Simulation summary

α-quartz silicon(IV) oxide [P3_221, no. 154], complex of a C dopant on an O site and a Ga dopant on a Si site, charge 0, spin 1/2, about C1 symmetry, nucleus: O with 2 Si at 1.61 Å, 2.8 Å from the atom with the most spin by PBEsol on HSE06 geometries => isotropic ¹⁷O hyperfine coupling a -3.86 MHz, axial ¹⁷O hyperfine coupling b (A∥ = a + 2b) -2.80 MHz, quadrupole coupling eQVzz/h of ¹⁷O -4.16 MHz, net spin on the atom (in its Voronoi cell) 0.017 electrons